Calculated properties

Formula; Symmetry; System; Theory; Remark; Result; experiment
rock-salt PbSe; -; -; B3LYP; -; calculated minimum direct energy gap 1.474 eV; smallest direct gap = 0.29 eV (rocksalt, 300 K, direct)
LiBiGe2O6; P4/mmm; at 6 GPa; DFT (LDA); -; calculated minimum direct energy gap 1.879 eV; -
cubic AlNi2W; Fm-3m, no. 225; -; EAM (force field); -; lowest zone-center optical phonon frequency (negative if imaginary) 182.8 cm^-1; -
trigonal Al3RhRu2; P-3m1, no. 164; -; rev-vdW-DF2; -; calculated band gap 0.00 eV; -
PbZrO3; Pnma; -; DFT-r2SCAN; -; "crystallographic density D_x 8.133 g/cm^3; nearest-neighbor distance averaged over all atoms 2.194 Å; a 5.855 Å; b 8.266 Å; lattice constant c 5.845 Å; shortest Pb–X distance (X any atom) 2.540 Å"; PbZrO3 (Pbam): density = 8.3 g/cm³
MoCSi; I4mm; +1.6% biaxial strain in the (001) plane; DFT-PBE; -; "density of electronic states g(E) within roughly 0.2 eV on either side of the Fermi level 0.559 states/eV per atom; average electron speed at the Fermi level 4.210 10⁵ m/s; total energy per atom referenced to zero strain 5.724 meV per atom; direction-averaged in-plane stress σ_ip (positive for tension) 4.809 GPa"; -
Sn3CdO4; -; sheet, on the lattice of Sn3ZnO4; HSE06@PBE; -; calculated minimum direct energy gap 2.221 eV; -
PbSi3C4; P3m1; +0.75% uniaxial strain along [11-20]; DFT-PBEsol; -; calculated minimum direct energy gap 1.087 eV; -
Sr2ZrSnO6; Fm-3m; -; MACE-MPA-0 (machine-learned potential); without LO-TO splitting; maximum zone-center phonon frequency (no LO-TO splitting) 777 cm^-1; -
orthorhombic Zn2CoRhLa2; Pnma, no. 62; -; DFT-PBE; -; net magnetization 0.00 μB/atom; -
cubic perovskite TaAgO3; -; -; AM05; -; calculated band gap 1.70 eV; -
hexagonal In3Co4Au; P-6m2, no. 187; -; DFT-PBEsol; -; "density of electronic states g(E) within roughly 0.2 eV on either side of the Fermi level 1.129 states/eV per atom; spin polarization P close to the Fermi level -65.28 %; highest spin magnetic moment among all atomic sites 1.849 μ_B"; -
ZnHgI4; P-4m2; -; PBE+D3(BJ); -; "direction-averaged hole mass m_h (harmonic mean) 0.546 m_e; G_H 6.37 GPa; VRH Young's modulus 16.71 GPa; stiffness matrix element C11 36.86 GPa; stiffness matrix element C12 3.59 GPa"; -
orthorhombic ordered SrZr0.5Ti0.5O3; Pmm2, no. 25; -; DFT-r2SCAN; -; electron band mass 1.93 m_e; -
FePdB2; Amm2; on the lattice of FeNiB2; DFT-PBE; -; net magnetization 0.26 μB/atom; -
orthorhombic ordered Cd0.75Zn0.25Te0.5Se0.5; Amm2, no. 38; ε_[001] = -1.2%, uniaxial; DFT-r2SCAN; -; "direction-averaged hole mass m_h (harmonic mean) 0.221 m_e; total energy per atom referenced to zero strain 0.412 meV per atom; stress along the uniaxial loading direction (positive for tension) -0.314 GPa"; -